formula, case, theory, remark, result
interstitial H in amorphous In-Ga-Zn oxide (In:Ga:Zn = 2:3:1), 174-atom sample no. 8, HISS + transition-state theory with r2SCAN prefactors, "a learned potential made the glass; the activation energy is too high, to judge by measurements", "activation energy of the defect's diffusivity at charge +1, 100 to 400 °C 1.46 eV; log10 D_0 (cm²/s), q = +1, 100–400 °C -1.1"
H interstitial in amorphous In-Ga-Zn-O (In:Ga:Zn = 1:3:6), "simulation cell of 154 atoms, sample ID 8", HSE06 + transition-state theory with r2SCAN prefactors, "a learned potential made the glass; the activation energy is too high, to judge by measurements", "activation energy of the defect's diffusivity at charge +1, 100 to 400 °C 1.22 eV; log10 D_0 (cm²/s), q = +1, 100–400 °C -1.0"
interstitial H in amorphous In-Zn oxide (In:Zn = 2:1), 168-atom sample no. 4, HSE06 (relaxed in HSE06) + transition-state theory with r2SCAN prefactors, "a learned potential made the glass; the activation energy is too high, to judge by measurements", "activation energy of the defect's diffusivity at charge +1, 100 to 400 °C 1.36 eV; log10 D_0 (cm²/s), q = +1, 100–400 °C -1.3"
H interstitial in amorphous In-Ga-Zn-O (In:Ga:Zn = 4:2:3), "simulation cell of 168 atoms, sample ID 6", DD-PBE0 + transition-state theory with r2SCAN prefactors, "a learned potential made the glass; the activation energy is too high, to judge by measurements", "activation energy of the defect's diffusivity at charge +1, 100 to 400 °C 1.17 eV; log10 D_0 (cm²/s), q = +1, 100–400 °C -1.2"
H at an interstitial site in amorphous Ga-Zn oxide (Ga:Zn = 2:1 at. ratio), "simulation cell of 168 atoms, sample ID 6", DD-PBE0 + transition-state theory with r2SCAN prefactors, "a learned potential made the glass; the activation energy is too high, to judge by measurements", "activation energy of the defect's diffusivity at charge +1, 100 to 400 °C 1.31 eV; log10 D_0 (cm²/s), q = +1, 100–400 °C -1.2"
V_O in a-In-Ga-Zn-O (In:Ga:Zn = 4:1:1), "simulation cell of 174 atoms, sample ID 2", r2SCAN + transition-state theory, a learned potential made the glass; not checked against measurements; the highest saddle's energy is only estimated; corrected for the glass's own relaxation, "activation energy of the defect's diffusivity at charge +2, 100 to 400 °C 1.50 eV; log10 D_0 (cm²/s), q = +2, 100–400 °C -1.6"
vacant O site in amorphous In–Ga oxide (In:Ga = 1:1), "simulation cell of 180 atoms, sample ID 8", HSE06 + transition-state theory with r2SCAN prefactors, a learned potential made the glass; not checked against measurements, "activation energy of the defect's diffusivity at charge +2, 100 to 400 °C 1.67 eV; log10 D_0 (cm²/s), q = +2, 100–400 °C -1.0"
H_i in a-Ga2O3, "simulation cell of 180 atoms, sample ID 1", r2SCAN + transition-state theory, "a learned potential made the glass; the activation energy is too high, to judge by measurements", "activation energy of the defect's diffusivity at charge +1, 100 to 400 °C 1.32 eV; log10 D_0 (cm²/s), q = +1, 100–400 °C -0.6"
H interstitial in amorphous In-Ga-Zn-O (In:Ga:Zn = 3:1:2), "simulation cell of 168 atoms, sample ID 1", HISS + transition-state theory with r2SCAN prefactors, "a learned potential made the glass; the activation energy is too high, to judge by measurements", "activation energy of the defect's diffusivity at charge +1, 100 to 400 °C 0.93 eV; log10 D_0 (cm²/s), q = +1, 100–400 °C -2.6"
H at an interstitial site in amorphous InGaZnO4 formed by cooling at 3 K/ps, "simulation cell of 168 atoms, sample ID 3", DD-PBE0 + transition-state theory with r2SCAN prefactors, "a learned potential made the glass; the activation energy is too high, to judge by measurements", "activation energy of the defect's diffusivity at charge +1, 100 to 400 °C 1.08 eV; log10 D_0 (cm²/s), q = +1, 100–400 °C -2.0"
an O vacancy in amorphous In-Ga-Zn oxide (In:Ga:Zn = 2:1:3), 162-atom sample no. 2, DD-PBE0 + transition-state theory with r2SCAN prefactors, a learned potential made the glass; not checked against measurements; corrected for the glass's own relaxation, "activation energy of the defect's diffusivity at charge +2, 100 to 400 °C 0.90 eV; log10 D_0 (cm²/s), q = +2, 100–400 °C -0.5"
an O vacancy in amorphous In-Zn oxide (In:Zn = 1:1), 162-atom sample no. 1, DD-PBE0 + transition-state theory with r2SCAN prefactors, a learned potential made the glass; not checked against measurements; corrected for the glass's own relaxation, "activation energy of the defect's diffusivity at charge +2, 100 to 400 °C 1.09 eV; log10 D_0 (cm²/s), q = +2, 100–400 °C -1.6"
H interstitial in amorphous In-Ga-Zn-O (In:Ga:Zn = 1:2:1), "simulation cell of 171 atoms, sample ID 6", DD-PBE0 + transition-state theory with r2SCAN prefactors, "a learned potential made the glass; the activation energy is too high, to judge by measurements", "activation energy of the defect's diffusivity at charge +1, 100 to 400 °C 1.22 eV; log10 D_0 (cm²/s), q = +1, 100–400 °C -1.7"
an O vacancy in amorphous In-Ga-Zn oxide (In:Ga:Zn = 2:1:2), 161-atom sample no. 2, HISS + transition-state theory with r2SCAN prefactors, a learned potential made the glass; not checked against measurements, "activation energy of the defect's diffusivity at charge +2, 100 to 400 °C 1.50 eV; log10 D_0 (cm²/s), q = +2, 100–400 °C -1.8"
H interstitial in amorphous In-Ga-Zn-O (In:Ga:Zn = 1:1:4), average of all samples, HSE06 (relaxed in HSE06) + transition-state theory with r2SCAN prefactors, "a learned potential made the glass; the activation energy is too high, to judge by measurements", "activation energy of the defect's diffusivity at charge +1, 100 to 400 °C 1.18 eV"
V_O in a-In-Ga-Zn-O (In:Ga:Zn = 3:2:1), "simulation cell of 174 atoms, sample ID 7", r2SCAN + transition-state theory, a learned potential made the glass; not checked against measurements, "activation energy of the defect's diffusivity at charge +2, 100 to 400 °C 1.04 eV; log10 D_0 (cm²/s), q = +2, 100–400 °C -1.8"
H at an interstitial site in amorphous Ga-Zn oxide (Ga:Zn = 1:1 at. ratio), "simulation cell of 162 atoms, sample ID 6", HISS + transition-state theory with r2SCAN prefactors, "a learned potential made the glass; the activation energy is too high, to judge by measurements", "activation energy of the defect's diffusivity at charge +1, 100 to 400 °C 1.31 eV; log10 D_0 (cm²/s), q = +1, 100–400 °C -1.8"
V_O in a-In-Ga-Zn-O (In:Ga:Zn = 2:1:1), "simulation cell of 171 atoms, sample ID 7", HSE06 (relaxed in HSE06) + transition-state theory with r2SCAN prefactors, a learned potential made the glass; not checked against measurements; corrected for the glass's own relaxation, "activation energy of the defect's diffusivity at charge +2, 100 to 400 °C 1.20 eV; log10 D_0 (cm²/s), q = +2, 100–400 °C -1.9"
H at an interstitial site in amorphous In-Ga oxide (In:Ga = 1:2 at. ratio), "simulation cell of 180 atoms, sample ID 5", HSE06 (relaxed in HSE06) + transition-state theory with r2SCAN prefactors, "a learned potential made the glass; the activation energy is too high, to judge by measurements", "activation energy of the defect's diffusivity at charge +1, 100 to 400 °C 1.31 eV; log10 D_0 (cm²/s), q = +1, 100–400 °C -0.7"
vacant O site in amorphous In–Zn oxide (In:Zn = 1:2), "simulation cell of 156 atoms, sample ID 5", r2SCAN + transition-state theory, a learned potential made the glass; not checked against measurements, "activation energy of the defect's diffusivity at charge +2, 100 to 400 °C 0.98 eV; log10 D_0 (cm²/s), q = +2, 100–400 °C -2.0"
vacant O site in amorphous Ga–Zn oxide (Ga:Zn = 1:2), "simulation cell of 156 atoms, sample ID 6", HISS + transition-state theory with r2SCAN prefactors, a learned potential made the glass; not checked against measurements, "activation energy of the defect's diffusivity at charge +2, 100 to 400 °C 1.10 eV; log10 D_0 (cm²/s), q = +2, 100–400 °C -1.8"
H at an interstitial site in amorphous In-Ga oxide (In:Ga = 2:1 at. ratio), "simulation cell of 180 atoms, sample ID 5", HISS + transition-state theory with r2SCAN prefactors, "a learned potential made the glass; the activation energy is too high, to judge by measurements; the highest saddle's energy is only estimated", "activation energy of the defect's diffusivity at charge +1, 100 to 400 °C 1.30 eV; log10 D_0 (cm²/s), q = +1, 100–400 °C -0.7"
H at an interstitial site in amorphous In-Ga oxide (In:Ga = 1:5 at. ratio), "simulation cell of 180 atoms, sample ID 7", HSE06 + transition-state theory with r2SCAN prefactors, "a learned potential made the glass; the activation energy is too high, to judge by measurements", "activation energy of the defect's diffusivity at charge +1, 100 to 400 °C 1.31 eV; log10 D_0 (cm²/s), q = +1, 100–400 °C -1.0"
an O vacancy in amorphous In-Zn oxide (In:Zn = 1:3), 153-atom sample no. 3, r2SCAN + transition-state theory, a learned potential made the glass; not checked against measurements, "activation energy of the defect's diffusivity at charge +2, 100 to 400 °C 1.54 eV; log10 D_0 (cm²/s), q = +2, 100–400 °C -1.1"
H_i in a-In2O3, "simulation cell of 180 atoms, sample ID 5", HSE06 + transition-state theory with r2SCAN prefactors, "a learned potential made the glass; the activation energy is too high, to judge by measurements", "activation energy of the defect's diffusivity at charge +1, 100 to 400 °C 1.32 eV; log10 D_0 (cm²/s), q = +1, 100–400 °C -0.9"
vacant O site in amorphous Ga–Zn oxide (Ga:Zn = 5:1), "simulation cell of 174 atoms, sample ID 7", HSE06 + transition-state theory with r2SCAN prefactors, a learned potential made the glass; not checked against measurements, "activation energy of the defect's diffusivity at charge +2, 100 to 400 °C 1.27 eV; log10 D_0 (cm²/s), q = +2, 100–400 °C -2.2"
H interstitial in amorphous In-Ga-Zn-O (In:Ga:Zn = 5:1:3), "simulation cell of 168 atoms, sample ID 5", DD-PBE0 + transition-state theory with r2SCAN prefactors, "a learned potential made the glass; the activation energy is too high, to judge by measurements", "activation energy of the defect's diffusivity at charge +1, 100 to 400 °C 1.69 eV; log10 D_0 (cm²/s), q = +1, 100–400 °C 0.2"
H interstitial in amorphous In-Ga-Zn-O (In:Ga:Zn = 1:4:1), "simulation cell of 174 atoms, sample ID 7", r2SCAN + transition-state theory, "a learned potential made the glass; the activation energy is too high, to judge by measurements", "activation energy of the defect's diffusivity at charge +1, 100 to 400 °C 1.21 eV; log10 D_0 (cm²/s), q = +1, 100–400 °C -2.0"
interstitial H in amorphous Ga-Zn oxide (Ga:Zn = 1:5), mean over samples, HSE06 (relaxed in HSE06) + transition-state theory with r2SCAN prefactors, "a learned potential made the glass; the activation energy is too high, to judge by measurements", "activation energy of the defect's diffusivity at charge +1, 100 to 400 °C 1.25 eV"
H interstitial in amorphous In-Sn-Zn-O (In:Sn:Zn = 3:1:2), "simulation cell of 145 atoms, sample ID 1", HISS + transition-state theory with r2SCAN prefactors, "a learned potential made the glass; the activation energy is too high, to judge by measurements", "activation energy of the defect's diffusivity at charge +1, 100 to 400 °C 1.14 eV; log10 D_0 (cm²/s), q = +1, 100–400 °C -2.2"
vacant O site in amorphous In–Zn oxide (In:Zn = 1:5), average of all samples, HISS + transition-state theory with r2SCAN prefactors, a learned potential made the glass; not checked against measurements, "activation energy of the defect's diffusivity at charge +2, 100 to 400 °C 1.49 eV"
V_O in a-In-Ga-Zn-O (In:Ga:Zn = 3:1:1), "simulation cell of 168 atoms, sample ID 7", HSE06 + transition-state theory with r2SCAN prefactors, a learned potential made the glass; not checked against measurements; the highest saddle's energy is only estimated; corrected for the glass's own relaxation, "activation energy of the defect's diffusivity at charge +2, 100 to 400 °C 0.80 eV; log10 D_0 (cm²/s), q = +2, 100–400 °C -2.0"